DFT results

Hf2PbSrO6 (Imm2), (100) plane strained biaxially by +0.75% by PBEsol => volume 14 Å³/atom
Ba2Ag4InSn3 (P-4m2) by r²SCAN+rVV10+SOC => volume 26 Å³/atom